First-principles data

Calculations on the (001) tetragonal ZnF2 surface (7.9 Å slab) with PW91 yield a conduction band minimum below the vacuum level of 4.2 eV.